DFT results

Formula & System & Theory & Remark & Result \\
\hline
HCl adsorbed on diamond(100)-(2×1) with one H on each dimer atom & molecularly adsorbed at 0.99 per nm² & r2SCAN+rVV10 & - & d_min(H_ads···H_surf), nonbonded 2.15 Å; largest change in Cl–H bond distance upon adsorption 0.006 Å \\
HNEtMe adsorbed on Si0.5Ge0.5(100)-(2×1), with one H on each dimer atom & molecularly adsorbed at 0.82 per nm² & r2SCAN+rVV10 & one random arrangement of the alloy & d_min(H_ads···H_surf), nonbonded 2.15 Å \\
BuSH adsorbed on Si(111), with one H on each top Si atom & molecularly adsorbed at 0.87 per nm² & r2SCAN+rVV10 & - & d_min(H_ads···H_surf), nonbonded 2.34 Å \\
atomic H adsorbed on α-cristobalite SiO2(101) with 2.4 OSiMe3 and 2.4 OH per nm² & surface coverage 0.61 /nm² & r2SCAN+rVV10 & one of several forms of this termination; at best metastable, as a reacted form is lower in r2SCAN+rVV10 & d_min(H_ads···H_surf), nonbonded 1.97 Å \\